Relaxed structures from a DFT study of C on Ga's site at the As core of the Lomer edge dislocation in GaAs (F-43m)

They can include metastable forms and reference structures, such as a clean host or a free molecule. Learned potentials proposed many of the starting structures, and made any amorphous part.

The defect in the dipole's cell (As280CGa279, net moment 1 μB), relaxed in r2SCAN:
560
Lattice="19.9079 -20.1493 -2.0116 19.9108 20.1493 1.9971 0 0 16.0337" pbc="T T T"
Ga 19.951 -18.004 -0.006
As 22.04 -16.565 -0.009
As 18.075 -16.506 -0.009
Ga 24.427 -12.285 -0.009
Ga 16.532 -12.152 -0.003
Ga 20.434 -12.248 -0.005
Ga 12.554 -12.046 0.019
As 26.506 -10.887 -0.011
As 18.517 -10.761 -0.003
As 22.448 -10.81 -0.008
As 10.615 -10.653 -0.009
As 14.582 -10.746 0.035
Ga 8.634 -6.669 -0.003
Ga 12.597 -6.669 -0.006
Ga 16.491 -6.574 -0.005
Ga 20.369 -6.475 -0.008
Ga 24.385 -6.463 -0.012
Ga 28.478 -6.381 -0.012
Ga 32.573 -6.381 -0.013
As 10.615 -5.358 -0.004
As 6.728 -5.223 -0.002
As 14.504 -5.223 -0.004
As 18.349 -5.046 -0.007
As 22.319 -5.027 -0.009
As 26.364 -4.97 -0.013
As 34.686 -4.97 -0.017
As 30.525 -4.858 -0.015
Ga 9.399 -1.236 -0.004
Ga 11.833 -1.236 -0.004
Ga 5.553 -0.821 -0.001
Ga 15.678 -0.82 -0.005
Ga 1.544 -0.743 0
Ga 19.689 -0.743 -0.007
Ga 23.727 -0.696 -0.007
Ga 37.326 -0.696 -0.014
Ga 27.817 -0.574 0.013
Ga 33.236 -0.574 0.011
As 19.557 -19.407 1.996
Ga 18.239 -15.094 1.998
Ga 22.232 -15.141 1.995
As 20.29 -13.672 1.997
As 24.328 -13.74 1.994
As 16.389 -13.525 1.998
Ga 18.527 -9.362 1.997
Ga 22.457 -9.363 1.995
Ga 26.501 -9.397 1.993
Ga 10.616 -9.317 2.001
Ga 14.613 -9.345 1.999
As 8.606 -8.011 2.001
As 12.624 -8.01 1.999
As 16.566 -7.948 1.999
As 20.467 -7.902 1.996
As 24.466 -7.925 1.994
As 28.508 -7.88 1.992
Ga 10.616 -4.026 2.001
Ga 6.846 -3.86 2.002
Ga 14.387 -3.861 2
Ga 18.157 -3.63 1.997
Ga 22.13 -3.595 1.995
Ga 26.226 -3.515 1.991
Ga 34.826 -3.515 1.987
Ga 30.525 -3.366 1.993
As 8.792 -2.51 2.001
As 12.44 -2.511 2.001
As 5.12 -2.214 2.003
As 16.111 -2.213 1.998
As 20.045 -2.151 1.997
As 24.058 -2.117 1.995
As 36.993 -2.117 1.988
As 28.223 -2.012 1.988
As 32.828 -2.013 1.987
Ga 8.182 1.911 2.002
Ga 13.05 1.911 2
Ga 4.054 2.1 2.005
Ga 17.179 2.1 1.998
Ga 21.19 2.145 1.999
Ga 25.109 2.201 1.995
Ga 35.943 2.199 1.991
As 10.616 3.108 2.001
As 6.239 3.469 2.002
As 14.994 3.468 1.999
As 19.101 3.584 1.998
As 23.065 3.643 1.994
As 26.756 3.931 1.992
As 34.294 3.929 1.989
Ga 8.599 7.719 2.001
Ga 12.635 7.719 2
Ga 16.715 7.864 2
Ga 20.708 7.901 1.999
Ga 24.609 7.998 1.998
Ga 28.588 8.103 2.017
As 10.617 9.243 2
As 14.635 9.262 2
As 18.693 9.339 1.998
As 22.625 9.39 2
As 26.56 9.403 2.036
Ga 24.652 13.576 1.996
Ga 16.758 13.687 1.997
Ga 20.774 13.674 1.998
As 18.823 15.123 1.998
As 22.793 15.103 1.997
Ga 28.8 2.736 2.081
Ga 32.247 2.737 2.076
As 30.523 4.419 2.267
Ga 19.952 -18.005 4
As 22.041 -16.565 4
As 18.076 -16.507 4.004
Ga 24.427 -12.285 3.997
Ga 16.532 -12.151 3.999
Ga 20.434 -12.249 3.998
Ga 12.555 -12.045 3.978
As 26.506 -10.887 3.997
As 18.517 -10.761 3.998
As 22.448 -10.811 3.998
As 10.615 -10.654 4.01
As 14.582 -10.745 3.963
Ga 8.634 -6.67 4.006
Ga 12.597 -6.669 4.004
Ga 16.49 -6.574 4.002
Ga 20.368 -6.476 4
Ga 24.385 -6.464 3.998
Ga 28.476 -6.384 3.997
Ga 32.575 -6.384 3.996
As 10.615 -5.359 4.005
As 6.728 -5.223 4.005
As 14.504 -5.223 4.004
As 18.349 -5.047 4.001
As 22.319 -5.027 3.999
As 26.364 -4.97 3.999
As 34.687 -4.97 3.995
As 30.525 -4.864 3.997
Ga 9.399 -1.236 4.006
Ga 11.833 -1.237 4.005
Ga 5.553 -0.822 4.007
Ga 15.678 -0.821 4.003
Ga 1.545 -0.745 4.008
Ga 19.688 -0.745 4.001
Ga 23.725 -0.702 4.001
Ga 27.779 -0.651 3.998
Ga 37.329 -0.702 3.994
Ga 33.272 -0.649 3.996
As 7.749 0.53 4.007
As 13.482 0.53 4.004
As 3.678 0.695 4.008
As 17.554 0.696 4.002
As 21.584 0.742 4.002
As 25.613 0.825 4
As 35.44 0.825 3.995
As 29.281 1.302 3.999
As 31.769 1.301 3.995
Ga 10.617 4.635 4.005
Ga 6.394 4.912 4.006
Ga 14.84 4.911 4.003
Ga 18.911 5.008 4.003
Ga 22.903 5.056 4.001
Ga 26.773 5.28 3.999
Ga 34.279 5.278 3.996
C 30.527 5.524 3.997
As 8.577 6.213 4.005
As 12.656 6.213 4.004
As 16.814 6.409 4.003
As 20.852 6.477 4.001
As 24.751 6.626 4
As 28.81 6.646 3.996
As 32.242 6.646 3.996
Ga 10.617 10.748 4.004
Ga 14.642 10.752 4.004
Ga 18.685 10.786 4.001
Ga 22.615 10.787 4
Ga 26.529 10.804 3.999
As 16.676 12.224 4.002
As 20.675 12.248 4.001
As 24.576 12.202 3.999
As 12.634 12.269 4.003
Ga 22.986 16.519 4.001
Ga 19.013 16.554 4.002
As 21.098 17.998 4.001
As 30.525 4.419 5.727
Ga 28.8 2.738 5.917
Ga 32.248 2.737 5.914
As 19.559 -19.405 6.005
Ga 18.304 -15.092 6.008
Ga 22.26 -15.141 6.004
As 20.334 -13.667 6.005
As 24.346 -13.737 6.003
As 16.481 -13.521 6.006
Ga 14.594 -9.378 5.98
Ga 18.524 -9.365 6.002
Ga 22.456 -9.363 6.003
Ga 26.5 -9.397 6.001
Ga 10.615 -9.32 6.022
As 8.606 -8.018 6.007
As 12.624 -8.017 6.005
As 16.55 -7.967 5.991
As 20.465 -7.903 6.002
As 24.466 -7.925 6.003
As 28.508 -7.88 6.002
Ga 10.616 -4.028 6.011
Ga 6.845 -3.862 6.01
Ga 14.387 -3.862 6.008
Ga 18.157 -3.631 6.005
Ga 22.13 -3.596 6.004
Ga 26.225 -3.516 6.007
Ga 34.826 -3.516 6.003
Ga 30.525 -3.366 6.001
As 8.792 -2.512 6.01
As 12.44 -2.513 6.01
As 5.12 -2.215 6.011
As 16.111 -2.214 6.007
As 20.045 -2.152 6.005
As 24.058 -2.118 6.006
As 36.994 -2.117 5.999
As 28.222 -2.013 6.007
As 32.828 -2.013 6.005
Ga 8.182 1.911 6.011
Ga 13.05 1.911 6.008
Ga 4.054 2.1 6.012
Ga 17.179 2.1 6.005
Ga 21.19 2.144 6.005
Ga 25.108 2.201 6.004
Ga 35.943 2.2 5.999
As 10.616 3.108 6.009
As 6.239 3.469 6.011
As 14.994 3.468 6.008
As 19.101 3.584 6.007
As 23.065 3.643 6.007
As 26.756 3.931 6.006
As 34.294 3.929 6.003
Ga 8.599 7.719 6.009
Ga 12.635 7.719 6.008
Ga 16.715 7.864 6.006
Ga 20.708 7.901 6.002
Ga 24.61 7.999 6.001
Ga 28.587 8.103 5.976
As 10.617 9.242 6.008
As 14.636 9.262 6.008
As 18.694 9.338 6.004
As 22.625 9.39 6.001
As 26.56 9.404 5.963
Ga 24.652 13.576 6.003
Ga 16.758 13.686 6.007
Ga 20.774 13.673 6.005
As 18.824 15.122 6.006
As 22.793 15.102 6.004
As 31.765 1.424 7.948
Ga 30.526 5.601 7.911
Ga 19.957 -18.004 8.009
As 22.048 -16.565 8.008
As 18.087 -16.503 8.011
Ga 24.435 -12.284 8.007
Ga 20.449 -12.244 8.01
Ga 16.55 -12.143 8.011
Ga 12.625 -11.985 8.02
As 26.511 -10.885 8.007
As 18.534 -10.754 8.009
As 22.459 -10.806 8.009
As 10.615 -10.676 8.015
As 14.633 -10.691 8.009
Ga 8.63 -6.676 8.015
Ga 12.601 -6.676 8.013
Ga 16.485 -6.586 8
Ga 20.368 -6.478 8.007
Ga 24.385 -6.463 8.009
Ga 28.478 -6.381 8.007
Ga 32.573 -6.382 8.006
As 10.615 -5.368 8.011
As 6.727 -5.226 8.013
As 14.504 -5.227 8.011
As 18.344 -5.055 8.004
As 22.318 -5.028 8.008
As 26.364 -4.97 8.011
As 34.687 -4.97 8.006
As 30.525 -4.858 8.009
Ga 9.399 -1.238 8.015
Ga 11.833 -1.239 8.015
Ga 5.553 -0.822 8.015
Ga 15.678 -0.822 8.011
Ga 1.546 -0.746 8.017
Ga 19.687 -0.746 8.01
Ga 23.726 -0.697 8.009
Ga 37.327 -0.697 8.002
Ga 27.815 -0.574 7.982
Ga 33.237 -0.573 7.98
As 7.75 0.529 8.015
As 13.482 0.529 8.012
As 3.679 0.696 8.017
As 17.553 0.696 8.009
As 21.582 0.744 8.01
As 25.61 0.835 8.009
As 35.443 0.835 8.004
As 29.283 1.426 7.951
Ga 10.617 4.635 8.013
Ga 6.404 4.912 8.015
Ga 14.83 4.911 8.012
Ga 18.882 5.008 8.011
Ga 22.838 5.057 8.011
Ga 26.669 5.302 8.012
Ga 34.383 5.301 8.009
As 8.582 6.214 8.014
As 12.651 6.214 8.012
As 16.795 6.411 8.012
As 20.807 6.483 8.01
As 24.66 6.629 8.008
As 28.51 6.83 8.008
As 32.542 6.829 8.007
Ga 10.617 10.748 8.013
Ga 14.642 10.752 8.012
Ga 18.686 10.786 8.009
Ga 22.618 10.785 8.006
Ga 26.548 10.77 7.981
As 16.676 12.224 8.011
As 20.677 12.246 8.007
As 24.592 12.182 7.992
As 12.634 12.269 8.013
Ga 22.985 16.518 8.009
Ga 19.014 16.553 8.011
As 21.098 17.998 8.01
As 19.561 -19.406 10.012
Ga 18.308 -15.089 10.014
Ga 22.264 -15.141 10.012
As 20.339 -13.665 10.014
As 24.349 -13.737 10.011
As 16.485 -13.519 10.015
Ga 18.533 -9.362 10.015
Ga 22.462 -9.36 10.014
Ga 26.504 -9.394 10.011
Ga 30.525 -9.399 10.011
Ga 10.616 -9.33 10.017
Ga 14.624 -9.34 10.016
As 8.606 -8.02 10.018
As 12.625 -8.019 10.017
As 16.574 -7.942 10.016
As 20.472 -7.9 10.014
As 24.471 -7.921 10.015
As 28.51 -7.875 10.013
Ga 10.616 -4.035 10.017
Ga 6.843 -3.865 10.018
Ga 14.389 -3.865 10.016
Ga 18.153 -3.641 10.014
Ga 22.131 -3.595 10.012
Ga 26.237 -3.494 10.005
Ga 34.815 -3.494 10.001
Ga 30.526 -3.344 10.005
As 8.792 -2.517 10.017
As 12.44 -2.519 10.017
As 5.12 -2.216 10.019
As 16.112 -2.216 10.015
As 20.04 -2.158 10.013
As 24.058 -2.113 10.013
As 36.993 -2.113 10.006
As 28.233 -1.975 9.995
As 32.818 -1.975 9.993
Ga 8.184 1.911 10.019
Ga 13.048 1.911 10.016
Ga 4.058 2.099 10.021
Ga 17.175 2.099 10.014
Ga 21.184 2.145 10.014
Ga 25.108 2.214 10.014
Ga 35.944 2.213 10.01
Ga 28.792 2.701 10.002
Ga 32.257 2.699 9.998
As 10.616 3.107 10.017
As 6.242 3.469 10.019
As 14.99 3.468 10.016
As 19.094 3.584 10.016
As 23.054 3.647 10.015
As 26.76 3.934 10.014
As 34.29 3.932 10.01
As 30.525 4.298 9.954
Ga 8.602 7.72 10.018
Ga 12.632 7.72 10.017
Ga 16.707 7.865 10.016
Ga 20.693 7.906 10.014
Ga 24.591 8.006 10.013
Ga 28.516 8.165 10.018
As 10.617 9.244 10.018
As 14.631 9.264 10.018
As 18.682 9.343 10.015
As 22.608 9.396 10.012
As 26.508 9.459 10.009
Ga 24.657 13.564 10
Ga 16.758 13.686 10.017
Ga 20.774 13.671 10.013
As 18.824 15.121 10.015
As 22.798 15.094 10.007
Ga 19.958 -18.005 12.016
As 22.048 -16.565 12.015
As 18.087 -16.504 12.016
Ga 24.435 -12.284 12.016
Ga 20.448 -12.244 12.018
Ga 16.55 -12.144 12.018
Ga 12.625 -11.985 12.012
As 26.511 -10.886 12.015
As 18.533 -10.755 12.02
As 22.458 -10.807 12.017
As 10.615 -10.677 12.02
As 14.633 -10.691 12.023
Ga 8.63 -6.676 12.022
Ga 12.601 -6.675 12.02
Ga 16.486 -6.585 12.032
Ga 20.37 -6.477 12.019
Ga 24.392 -6.452 12.016
Ga 28.48 -6.372 12.015
Ga 32.571 -6.372 12.014
As 10.615 -5.367 12.023
As 6.727 -5.226 12.024
As 14.505 -5.226 12.022
As 18.345 -5.054 12.025
As 22.32 -5.025 12.018
As 26.372 -4.95 12.017
As 34.678 -4.95 12.012
As 30.525 -4.843 12.014
Ga 9.399 -1.239 12.02
Ga 11.833 -1.239 12.019
Ga 5.554 -0.823 12.023
Ga 15.677 -0.822 12.019
Ga 1.547 -0.747 12.023
Ga 19.686 -0.747 12.016
Ga 23.726 -0.694 12.017
Ga 37.326 -0.694 12.01
Ga 27.81 -0.604 12.014
Ga 33.242 -0.604 12.013
As 7.75 0.528 12.022
As 13.481 0.528 12.019
As 3.68 0.695 12.025
As 17.552 0.695 12.018
As 21.58 0.743 12.017
As 25.612 0.834 12.016
As 35.441 0.833 12.011
As 29.281 1.368 12.016
As 31.768 1.366 12.012
Ga 10.617 4.634 12.021
Ga 6.406 4.911 12.023
Ga 14.828 4.911 12.02
Ga 18.878 5.008 12.019
Ga 22.833 5.06 12.017
Ga 26.665 5.307 12.016
Ga 34.386 5.305 12.012
Ga 30.526 5.568 12.014
As 8.583 6.214 12.022
As 12.65 6.214 12.021
As 16.792 6.412 12.02
As 20.802 6.484 12.018
As 24.655 6.632 12.017
As 28.516 6.823 12.014
As 32.536 6.822 12.013
Ga 14.638 10.755 12.022
Ga 18.679 10.79 12.021
Ga 22.609 10.788 12.018
Ga 26.518 10.809 12.017
As 16.671 12.229 12.023
As 20.67 12.25 12.019
As 24.567 12.208 12.017
As 12.632 12.274 12.024
Ga 22.99 16.507 12.017
Ga 19.012 16.554 12.019
As 21.102 17.991 12.017
As 19.557 -19.403 14.022
Ga 18.304 -15.093 14.02
Ga 22.26 -15.142 14.02
As 20.334 -13.667 14.022
As 24.346 -13.738 14.02
As 16.481 -13.522 14.023
Ga 18.524 -9.365 14.026
Ga 22.457 -9.362 14.021
Ga 26.502 -9.395 14.018
Ga 30.525 -9.399 14.018
Ga 10.616 -9.32 14.012
As 8.606 -8.018 14.029
As 12.625 -8.017 14.027
As 16.55 -7.967 14.04
As 20.465 -7.903 14.024
As 24.467 -7.922 14.018
As 28.509 -7.876 14.016
Ga 10.616 -4.027 14.024
Ga 6.845 -3.861 14.027
Ga 14.387 -3.861 14.025
Ga 18.159 -3.629 14.023
Ga 22.132 -3.593 14.021
Ga 26.237 -3.493 14.027
Ga 34.814 -3.493 14.023
Ga 30.526 -3.344 14.022
As 8.792 -2.511 14.025
As 12.44 -2.513 14.025
As 5.12 -2.214 14.028
As 16.111 -2.214 14.024
As 20.046 -2.15 14.022
As 24.059 -2.112 14.022
As 36.992 -2.111 14.015
As 28.234 -1.975 14.034
As 32.817 -1.975 14.032
Ga 8.185 1.91 14.026
Ga 13.048 1.91 14.024
Ga 4.058 2.099 14.029
Ga 17.175 2.099 14.022
Ga 21.184 2.144 14.021
Ga 25.108 2.213 14.018
Ga 35.944 2.212 14.014
Ga 28.792 2.701 14.029
Ga 32.257 2.699 14.025
As 10.616 3.107 14.026
As 6.243 3.468 14.027
As 14.99 3.468 14.024
As 19.094 3.584 14.023
As 23.053 3.646 14.019
As 26.76 3.934 14.017
As 34.29 3.932 14.014
Ga 8.602 7.719 14.026
Ga 12.633 7.719 14.025
Ga 16.707 7.865 14.025
Ga 20.694 7.905 14.022
Ga 24.592 8.006 14.021
Ga 28.516 8.165 14.01
As 10.617 9.244 14.026
As 14.631 9.263 14.026
As 18.683 9.342 14.023
As 22.608 9.395 14.023
As 26.508 9.459 14.024
Ga 24.657 13.564 14.033
Ga 16.751 13.697 14.025
Ga 20.773 13.673 14.025
As 18.823 15.125 14.024
As 22.797 15.095 14.028
Ga 14.594 -9.379 14.052
As 30.525 4.298 14.073
As 7.75 0.53 16.031
As 13.482 0.53 16.029
As 3.678 0.697 16.034
As 17.554 0.697 16.027
As 21.584 0.746 16.027
As 25.611 0.836 16.024
As 35.442 0.835 16.019
Ga 10.617 4.634 16.03
Ga 6.404 4.911 16.031
Ga 14.83 4.911 16.028
Ga 18.882 5.007 16.027
Ga 22.838 5.057 16.023
Ga 26.668 5.3 16.019
Ga 34.384 5.299 16.016
As 8.582 6.214 16.031
As 12.651 6.213 16.029
As 16.795 6.411 16.029
As 20.807 6.482 16.026
As 24.66 6.628 16.025
As 28.509 6.828 16.02
As 32.543 6.828 16.019
Ga 14.641 10.754 16.029
Ga 18.685 10.787 16.027
Ga 22.618 10.785 16.029
As 16.675 12.227 16.026
As 20.677 12.247 16.029
As 24.593 12.182 16.041
As 12.633 12.273 16.027
Ga 22.984 16.52 16.027
Ga 19.011 16.557 16.028
As 21.097 17.999 16.027
As 29.284 1.426 16.079
As 31.766 1.425 16.076
Ga 30.526 5.601 16.116
Ga 26.548 10.77 16.053
